Calculated properties

BiTaO4 [Pbcn]
functional: r²SCAN+rVV10
formation enthalpy: -2.44 eV atom⁻¹